Simulation summary

Task: estimate the r2SCAN+D3 result for diamond cubic elemental silicon (space group Fd-3m) (remark: of the electrons alone, at long wavelengths).
Answer: refractive index 3.42 and birefringence 0.000
Experiment gives Si (Fd-3m) a refractive index of 3.4 (rounded).

Task: estimate the PBE+D3 result for tetragonal gadolinium lithium fluoride (space group I41/a) (remark: of the electrons alone, at long wavelengths).
Answer: refractive index 1.56 and birefringence 0.0463

Q: What does r2SCAN with independent particles and G0W0's gap give for chalcopyrite-type zinc tin diphosphide (using the r²SCAN-relaxed structure) (remark: at long wavelengths)?
A: The refractive index is 3.15 and the birefringence is 0.0218.

Task: estimate the r2SCAN meta-GGA result for fluorite-type strontium dichloride (space group Fm-3m) (remark: of the electrons alone, at long wavelengths).
Answer: refractive index 1.66 and birefringence 0.000
Measurements on it find a refractive index of 1.6.

Task: estimate the HSEsol result for tetragonal scheelite bismuth orthovanadate (remark: of the electrons alone, at long wavelengths).
Answer: refractive index 2.45 and birefringence 0.172
In the lab, BiVO4 (phase not stated) shows a refractive index of 2.45 (at 670 nm, mean index).

Q: What does DFT-LDA give for stibnite-type bismuth trisulfide (remark: of the electrons alone, at long wavelengths)?
A: The refractive index is 4.06 and the birefringence is 0.394.

Q: What does revPBE give for CsCl-type caesium bromide (space group Pm-3m) (remark: of the electrons alone, at long wavelengths)?
A: The refractive index is 1.65 and the birefringence is 0.000.
In experiments on it, the refractive index is 1.6974 (cubic, single crystal, at 589 nm, 298 K).

Task: estimate the HSE06+D3 result for rutile titania (remark: of the electrons alone, at long wavelengths).
Answer: refractive index 2.45 and birefringence 0.198
When it is measured, the refractive index is 2.903 (rutile, at 589 nm, higher of two principal indices) and the size of the birefringence is 0.287 (rutile, at 589 nm).

Q: What does HSEsol give for orthorhombic BT4 (space group Pmmn) (remark: of the electrons alone, at long wavelengths)?
A: The refractive index is 2.18 and the birefringence is 0.0616.
Experimentally, BaTi4O9 (Pmmn) has a refractive index of 2.41 (orthorhombic, at 589 nm, middle principal value).

Q: What does r2SCAN+U+rVV10 with independent particles and HSE06's gap, at 589 nm give for CdI2-type cobalt dibromide (using the Hubbard-U-corrected r2SCAN-rVV10 structure)?
A: The refractive index is 2.09 and the birefringence is 0.0704.

Q: What does DFT-LDA give for monoclinic Bi4O3(BO3)2 (space group P21/c) (remark: of the electrons alone, at long wavelengths)?
A: The refractive index is 2.36 and the birefringence is 0.0427.

Task: estimate the DFT (PBE) result for AlSb (space group F-43m) (remark: of the electrons alone, at long wavelengths).
Answer: refractive index 3.46 and birefringence 0.000
Experiment gives AlSb (F-43m) a refractive index of 3.445 (at 1100 nm, 300 K, transmission and reflectance).

Task: estimate the HSE06+D3 result for monoclinic Ca2AlNbO6 (space group P21/c) (remark: of the electrons alone, at long wavelengths).
Answer: refractive index 2.00 and birefringence 0.0134

Q: What does revPBE give for calciotantite (CaTa4O11) (remark: of the electrons alone, at long wavelengths)?
A: The refractive index is 2.27 and the birefringence is 0.0538.

Q: What does PBE+D3 give for cubic carbon (space group Fd-3m) (remark: of the electrons alone, at long wavelengths)?
A: The refractive index is 2.41 and the birefringence is 0.000.
Experimentally, it has a refractive index of 2.41 (diamond, red light). Experimentally, C (graphite, P63/mmc) has a size of the birefringence of 0.5 (single crystal).

Task: estimate the B3LYP result for cubic perovskite barium tin oxide (remark: of the electrons alone, at long wavelengths).
Answer: refractive index 2.04 and birefringence 0.000
Experimentally, it has a refractive index of 1.92 (cubic perovskite, single crystal, at 1800 nm).

Task: estimate the HSEsol result for B2 thallous bromide (remark: of the electrons alone, at long wavelengths).
Answer: refractive index 2.39 and birefringence 0.000
In experiments on it, the refractive index is 2.35 (at 5000 nm).

Task: estimate the PBE+D3 result for BiMn2O5 (space group Pbam) (remark: of the electrons alone, at long wavelengths).
Answer: refractive index 3.19 and birefringence 0.150

Q: What does r2SCAN+rVV10 with independent particles and r2SCAN+rVV10's gap give for rock salt lead(II) selenide (geometry: r2SCAN-rVV10) (remark: at long wavelengths)?
A: The refractive index is 4.21 and the birefringence is 0.000.
In experiments on it, the refractive index is 4.65 (at 1240 nm).

Q: What does r2SCAN meta-GGA give for celestine (strontium sulphate) (geometry optimized at the r²SCAN-D4 level) (remark: of the electrons alone, at long wavelengths)?
A: The refractive index is 1.64 and the birefringence is 0.0118.
In the lab, it shows a refractive index of 1.622 (celestine) and a size of the birefringence of 0.009 (celestine, at 589 nm, gamma minus alpha).

Q: What does revPBE give for Na2W2O7 (space group Cmce) (remark: of the electrons alone, at long wavelengths)?
A: The refractive index is 1.75 and the birefringence is 0.228.

Q: What does DFT (PBE) give for monoclinic barium pentatitanate (space group P21/c) (remark: of the electrons alone, at long wavelengths)?
A: The refractive index is 2.42 and the birefringence is 0.0709.

Q: What does B3LYP give for triclinic Ag6Mo10O33 (space group P-1) (remark: it relaxed far from the starting structure; of the electrons alone, at long wavelengths)?
A: The refractive index is 1.95 and the birefringence is 0.154.

Task: estimate the B3LYP result for green phase Gd-211 (remark: of the electrons alone, at long wavelengths).
Answer: refractive index 2.08 and birefringence 0.0774